First-principles data

1. α-quartz SiO2 (P3221), As on Si's site next to interstitial O, charge 0, spin 1/2, about C1 symmetry, nucleus: O with 1 As at 1.72 Å, part of the defect and with the most spin: PBEsol on HSE06 geometries ¹⁷O Fermi contact term -14.8 MHz, ¹⁷O anisotropic hfi parameter (A∥ − a)/2 -110 MHz, ¹⁷O quadrupolar coupling constant C_Q 9.99 MHz, atomic spin population (Voronoi partitioning) 0.714 electrons
2. fragmentation of surface-bound SiI₂N(C(CH₃)(NCH(CH₃)₂))(CH(CH₃)₂) into surface-bound SiIN(C(CH₃)(NCH(CH₃)₂))(CH(CH₃)₂) and one I adatom on silicon-terminated CoSi₂(111): RPBE//rev-vdW-DF2 E_TS − E_IS, with the adsorbed reactant as initial state 0.06 eV
3. cyclo[CH2CH2CHCHCH] adsorbed on W(110): rev-vdW-DF2 total net Bader charge summed over the adsorbate atoms -0.95 e, work function change upon adsorption at one adsorbate per 1.14 nm² -0.79 eV, highest-frequency harmonic mode of the adsorbate 3029 cm^-1
4. β-carborundum, Y replacing Si (YSi), q = -1, defect density 1×10²⁰ cm⁻³, without phonon-carrier scattering: PBEsol (partly with r2SCAN force constants) + T-matrix and Boltzmann transport (remark: the same calculation in r2SCAN missed its lab check on dopants that give free carriers; the defect's scattering is probably a little low; from a small supercell, whose images affect the defect strongly) avg. phonon-defect relaxation rate 1/τ_def (f = 2 THz) 1.4 ns⁻¹, avg. phonon-defect relaxation rate 1/τ_def (f = 3 THz) 24 ns⁻¹, avg. phonon-defect relaxation rate 1/τ_def (f = 4 THz) 670 ns⁻¹, avg. phonon-defect relaxation rate 1/τ_def (f = 6 THz) 97 ns⁻¹, avg. phonon-defect relaxation rate 1/τ_def (f = 8 THz) 110 ns⁻¹, avg. phonon-defect relaxation rate 1/τ_def (f = 12 THz) 70 ns⁻¹
5. Cu (copper) (No. 225), (111) cleavage through a layer of substitutional Sb on Cu sites, antimony sheet concentration 4.52/nm², equivalent to 1 in every 4 primitive planar cells, neutral supercell, split at an interlayer distance of 2.06 Å: r2SCAN (remark: not checked against measurements) change in the work of rigid separation from the pure host value, per antimony atom -1.56 eV, ideal cleavage strength (rigid separation) 14.9 GPa, relative change in cohesive strength (peak traction) vs. the pure crystal -33.0 %
6. aqueous conversion of [Co(C2H3O2)(H2O)5]⁺ (octahedral, quartet, ligand bound by 1 carboxyl O) to [Co(C2H3O2)(H2O)4]⁺ (octahedral, quartet, ligand bound by 2 carboxyl O), balanced by liquid water; ligand, in any protonation state: acetate: LC-ωPBE-D3(BJ)/SMD//B3LYP-D4 with no outer waters (remark: not checked against measurements) change in standard Gibbs free energy at 25 °C -2.8 kJ/mol
7. bare RuAl(110), Si atom (in SiH; bonded to H, and to 2 Ru of the surface) of reacted SiH3Cl (split into SiH (on Ru), 2 × H (on Ru) and Cl (on Al and Ru)), coverage 1.00 per nm²: r2SCAN ΔSCF on r2SCAN+rVV10 geometries (remark: not checked against measurements; other products may be lower) Si 2p3/2 core-electron binding energy shift (ΔCEBE) relative to Si attached to 3 H and Cl in an isolated SiH₃Cl molecule, once the adsorbate-free surface's work function is added -4.14 eV, initial-state part of the Si 2p3/2 shift (relative to Si bonded to 3 H and Cl in gaseous SiH3Cl, after adding the adsorbate-free surface's work function) -0.24 eV, final-state (screening) part of the Si 2p3/2 shift (relative to Si bonded to 3 H and Cl in gaseous SiH3Cl, after adding the adsorbate-free surface's work function) -3.90 eV
8. amorphous ternary oxide containing indium and gallium in a mole ratio of 1 to 1, In atom (with a share of the trapped electrons; neighbours O at 2.17, 2.21, 2.23 and 2.29 Å; nearest metal In at 2.87 Å; 1.83 Å from the defect) at an O vacancy (charge 0; the missing O was bonded to 2 In and 1 Ga; nearest metals In at 1.6 Å, In at 1.8 Å, Ga at 2.2 Å, Ga at 3.6 Å and Ga at 3.7 Å): r2SCAN (remark: not checked against measurements; a learned potential made the glass; with the core hole its sign may differ) initial-state In 1s binding energy relative to the average for indium in the defect-free film 0.21 eV, initial-state In 1s core-level shift (CLS) from the same atom's binding energy in the pristine structure 0.42 eV
9. diamond cubic Si (Fd-3m), B on Si's site next to interstitial F, charge 0: r2SCAN (remark: such values missed their lab check; one k-point can split like atoms by about 0.3 eV; the frozen core may make Si's shifts 10 to 20% too large) initial-state Si 2p core-level binding-energy shift relative to the perfect crystal, averaged over 2 atoms 4.5 Å from the defect center -0.08 eV, initial-state shift in Si 2p core-electron binding energy (ΔCEBE) from its perfect-crystal value, for a single atom 4.6 Å from the defect center 0.10 eV, initial-state shift in Si 2p core-electron binding energy (ΔCEBE) from its perfect-crystal value, for a single atom 4.7 Å from the defect center 0.07 eV, initial-state ΔE_B(Si 2p), defective minus perfect crystal, for a single atom 4.8 Å from the defect centre (lower signed value of 2 site types there) -0.08 eV, initial-state ΔE_B(Si 2p) w.r.t. perfect crystal (avg. of 2 atoms at r = 4.8 Å from defect center, higher-valued of 2 site types at this r) 0.14 eV, initial-state shift in Si 2p core-electron binding energy (ΔCEBE) from its perfect-crystal value, for a single atom 5.2 Å from the defect center -0.13 eV
10. freestanding (010)-oriented monoclinic Hf₀.₅Zr₀.₅O₂ (P21/c) thin film with a thickness of 7 cation layers, alternating Hf and Zr planes, bare surfaces: r2SCAN+rVV10 (remark: not checked against measurements; the k-mesh can miss a band edge) average ionization potential of the two surfaces 8.23 eV, mean of the top- and bottom-surface EAs 4.15 eV, theoretical band gap E_g (counting any surface states) 4.08 eV
11. gas-phase reaction e + FeI(CO)₄ → CO⁺ + FeI(CO)₃ + 2e: r2SCAN-D4//ωB97X-D3(BJ) (remark: not checked against measurements; a ground state's spin is unsure) thermodynamic threshold energy at 0 K 15.25 eV
12. HF₂⁻ attack on a Si(OH)₃-OSi(OH)₃ cluster representing SiO₂ with Si–O bond rupture in aqueous medium, 1 M etchant, 6 more waters treated explicitly, associative channel: LC-ωPBE-D3(BJ)/SMD//B3LYP-D4 (remark: this method missed its lab check) ΔG(separated reactants → reactant complex) at 25 °C -2.5 kJ/mol, first transition-state free energy referenced to the reactants at infinite separation (silicon–fluorine bond formation, 25 °C) 45.9 kJ/mol, Gibbs free energy change for forming the intermediate adduct from the separated reactants at 25 °C 18.6 kJ/mol, ΔG(TS2, Si–O cleavage + H transfer) vs. separated reactants at 25 °C 37.7 kJ/mol, relative Gibbs energy of the post-reaction complex (25 °C, separated reactants as zero) 4.9 kJ/mol
13. interstitial H in amorphous In-Zn oxide (In:Zn = 1:1): r2SCAN (remark: a learned potential made the glass; probably too shallow; leaves out levels buried in the valence band; some of its traps are shallow in r2SCAN, and may ionise in a larger cell) site-to-site standard deviation of the filled Kohn-Sham H level, q = -1 0.18 eV
14. Ti2CN (I41/amd), Co migration by the interstitial mechanism, an ordered alloy: r2SCAN net Bader charge of the Co atom in the transition state 0.12 e, magnetic moment of Co at the transition state 0.0 μ_B, relaxation volume ΔV_rel at the transition state 16.2 Å³, shortest Co–N separation in the transition-state geometry 1.78 Å, shortest Co–C separation in the transition-state geometry 1.81 Å, shortest Co–Ti separation in the transition-state geometry 1.87 Å
15. gaseous SiF2(NH2), name: amidodifluorosilicon: ωB97X-D3(BJ) Si–F distance (center to ligand) 1.600 Å, silicon–nitrogen distance 1.707 Å, ∠F–Si–F 109 °, θ_F-Si-N 107 °
16. the reaction SiH3SiHSiH3* → SiH3SiH* + SiH3* on Mo/Si-terminated tetragonal MoSi2(110): RPBE//rev-vdW-DF2 (remark: not checked against measurements; an adsorbate has partly split) reaction energy with each species adsorbed separately 0.05 eV
17. InGaZnO4 (R3m) with Sn on 4% of the Ga sites (4.9×10²⁰ cm⁻³), crystal with Ga and Zn in separate layers, periodic array of neutral dopants, at the undoped r2SCAN lattice, no spin-orbit coupling: r2SCAN (remark: not checked against measurements) ratio of doped to pristine band group velocity at the Fermi level, with supercell folding corrected for 1, unfolded spectral weight at the Fermi level 95 %, site-projected band weight on Sn (Fermi surface) 3.1 %, percentage contribution of the replaced atom to the undoped band at the Fermi level 0.6 %
18. AlB2-type magnesium diboride (No. 191), at the r2SCAN equilibrium geometry: PBEsol ⟨v_F⟩ 9.26 ×10⁵ m/s
19. O vacancy with added H and F near the interface of amorphous Al₂O₃ on amorphous InGaZnO₄, 1.5 angstroms inside the InGaZnO₄ (amorphous) from interface 1: HSE06 (remark: one site in one model; shallow levels aren't counted) stable defect charge from VBM to CBM of amorphous InGaZnO₄ 2 e
20. the aqueous cleavage of the Mo-O bond of MoO2(OH)-OMoO2OH (a cluster model of MoO3) by HO2⁻ (keeping its O-O bond), 3 further explicit waters, etchant at 1 mol/L, a path on which the metal first binds the new group: ωB97M-V/SMD//B3LYP-D4 (remark: this method missed its lab check; includes the metal's uptake of water; the metal may hold too few waters; forms with a further bridge, which can be much lower, were left out) ΔG(separated reactants → reactant complex) at 25 °C -78.8 kJ/mol, G(first intermediate) − G(separated reactants) at 25 °C (intermediate with the bond intact and a new non-water group on the metal) -73.7 kJ/mol, Gibbs free energy of the second transition state (H transfer) relative to the separated reactants at 25 °C -55.6 kJ/mol, free energy of intermediate 2, with the bond unbroken and a new non-aqua ligand on the metal centre, relative to the isolated reactants at 25 °C -98.5 kJ/mol, relative Gibbs energy of the post-reaction complex (25 °C, separated reactants as zero) -71.8 kJ/mol
21. CH₃C(CH₂)CH₃(ads) on Mo(110): optB88-vdW//rev-vdW-DF2 (remark: the same calculation in rev-vdW-DF2 missed its lab check) surface binding energy of the adsorbate, E_b (negative if bound) -1.51 eV, E_f (vs. CH₄(g), H₂(g)) 1.76 eV
22. silyl-transfer reaction SiHCl₃ + SiH₄ → SiH₃SiHCl₂ + HCl in the gas phase: PW6B95-D3(BJ)//ωB97X-D3(BJ) (remark: not checked against measurements) activation enthalpy at 298 K relative to the separated reactants on the singlet surface 238.9 kJ/mol
23. polar o-HfO₂ with 12.5% of the cations replaced by Al, placed by filling adjacent cation planes normal to its b axis in turn, and 3.12% of the O sites vacant for compensation, Hf₂₈Al₄O₆₂ cell at zero stress, coherent polarization reversal in which polar layers become spacers and vice versa: LDA (remark: not checked against measurements; includes an atom's hop to another site) reaction energy of polarization switching, E_final − E_initial, without dopant rearrangement -0.1 meV per formula unit, ½ΔP on switching, c-axis component 55.2 μC cm⁻²
24. aqueous cleavage of the Si-N bond of Si(NH2)2(OH)-NHSiH3 (a cluster model of silicon nitride) by water (helped by acetic acid), 1 M etchant, 3 more waters treated explicitly, associative channel: r2SCAN-D4/SMD//B3LYP-D4 (remark: this method missed its lab check; the change with temperature is unreliable; probably overstates the barrier, as another protonated group would leave first; ωB97M-V's Si-N barriers are far below those from measured etch rates) log10 k (Eyring, per bond, k in s⁻¹, 80 °C, 1 M etchant) 7.3